Computed values

| Compound | Case | Theory | Remark | ¹¹⁵In quadrupole coupling C_Q (eQV_zz/h) [MHz] |
|---|---|---|---|---|
| amorphous InGaZnO4 of low density (5.24 g/cm³) | In atom (bonded to 5 O; 3.33 Å from the defect) at interstitial H (charge -1; as a hydroxyl; nearest metals Ga at 2.4 Å, Zn at 2.8 Å, In at 2.9 Å, Ga at 3.0 Å and Ga at 3.2 Å) | LAK on r2SCAN geometries | such values missed their lab check, which had only other elements; a learned potential made the glass; it may ionize in a larger cell; metals trap two of the electrons, and in HSE06 such forms are almost never as stable as charge +1; includes a lasting rearrangement of the glass | 206 |